DFT results

the reaction CCCHO* + O* → CCCO* + OH* on Ru(10-15) was studied in harmonic transition-state theory on rev-vdW-DF2 (remark: this method missed its lab check on barriers), where its log10 of the forward rate constant in s⁻¹ (200 °C, per site at unit coverages) equals -3.3, its log10 of the forward rate constant in s⁻¹ (300 °C, per site at unit coverages) equals -0.3, its log10 of the forward rate constant in s⁻¹ (400 °C, per site at unit coverages) equals 1.7 and its log10 of the backward rate constant in s⁻¹ (300 °C, per site at unit coverages) equals 0.8.

Within harmonic transition-state theory on rev-vdW-DF2, the elementary step SiClI* + * → SiCl* + I* on C54-TiSi2(111) with Si termination (remark: this method missed its lab check on barriers) is found to have a log10 of the forward rate constant in s⁻¹ (200 °C) of 8.2, a log10 of the forward rate constant in s⁻¹ (300 °C) of 9.0, a log10 of the forward rate constant in s⁻¹ (400 °C) of 9.5 and a log10 of the backward rate constant in s⁻¹ (300 °C, per site at unit coverages) of 7.8.

the reaction CCCCC* → CCC* + C2* on Al/Ir-terminated IrAl(110) was studied in harmonic transition-state theory on RPBE//rev-vdW-DF2, where its log10 of the forward rate constant in s⁻¹ (200 °C) equals -1.5, its log10 of the forward rate constant in s⁻¹ (300 °C) equals 0.9, its log10 of the forward rate constant in s⁻¹ (400 °C) equals 2.6 and its log10 of the backward rate constant in s⁻¹ (300 °C, per site at unit coverages) equals 0.7.

the reaction cyclo[C(CH2CH3)(SiCl)CHCHCHCH]* → cyclo[C(CH2CH3)(Si)CHCHCHCH]* + Cl* on Si-terminated CoSi2(111) was studied in harmonic transition-state theory on r²SCAN+rVV10//rev-vdW-DF2 (remark: the same calculation in rev-vdW-DF2 missed its lab check on barriers; the saddle has no imaginary mode on a rigid slab; a lower path, on which other bonds change too, may exist; the barrier may be too low, as DFT didn't follow the whole path), where its log10 of the forward rate constant in s⁻¹ (200 °C) equals 2.1, its log10 of the forward rate constant in s⁻¹ (300 °C) equals 4.0, its log10 of the forward rate constant in s⁻¹ (400 °C) equals 5.3 and its log10 of the backward rate constant in s⁻¹ (300 °C, per site at unit coverages) equals 1.5.

the reaction MoO2(acac)2* + O* → MoO2(CH3C(O)CC(CH3)O)(acac)* + OH* on Mo(110) (acac: acetylacetonate) was studied in harmonic transition-state theory on r²SCAN+rVV10//rev-vdW-DF2 (remark: the same calculation in rev-vdW-DF2 missed its lab check on barriers), where its log10 of the forward rate constant in s⁻¹ (200 °C, per site at unit coverages) equals 1.0, its log10 of the forward rate constant in s⁻¹ (300 °C, per site at unit coverages) equals 3.1 and its log10 of the forward rate constant in s⁻¹ (400 °C, per site at unit coverages) equals 4.5.

the reaction SiI3OC(CH3)(CHC(CH3)(O))* → SiI2OC(CH3)(CHC(CH3)(O))* + I* on Co/Si-terminated CoSi(100) was studied in harmonic transition-state theory on optB88-vdW//rev-vdW-DF2 (remark: the same calculation in rev-vdW-DF2 missed its lab check on barriers; a lower, chelated state may have been missed), where its log10 of the forward rate constant in s⁻¹ (200 °C) equals 10.4, its log10 of the forward rate constant in s⁻¹ (300 °C) equals 10.9 and its log10 of the forward rate constant in s⁻¹ (400 °C) equals 11.3.

the reaction Rh(CH2CHCH2)* + O* → Rh(CH2CHCH)* + OH* on Rh(211) was studied in harmonic transition-state theory on rev-vdW-DF2 (remark: this method missed its lab check on barriers), where its log10 of the forward rate constant in s⁻¹ (200 °C, per site at unit coverages) equals 0.5, its log10 of the forward rate constant in s⁻¹ (300 °C, per site at unit coverages) equals 2.6, its log10 of the forward rate constant in s⁻¹ (400 °C, per site at unit coverages) equals 4.1 and its log10 of the backward rate constant in s⁻¹ (300 °C, per site at unit coverages) equals 1.4.

the reaction AlCpI* → AlI* + (Cp)* on Al/Sc-terminated Al3Sc(111) was studied in harmonic transition-state theory on RPBE//rev-vdW-DF2, where its log10 of the forward rate constant in s⁻¹ (200 °C) equals 8.5, its log10 of the forward rate constant in s⁻¹ (300 °C) equals 9.1, its log10 of the forward rate constant in s⁻¹ (400 °C) equals 9.5 and its log10 of the backward rate constant in s⁻¹ (300 °C, per site at unit coverages) equals 5.0.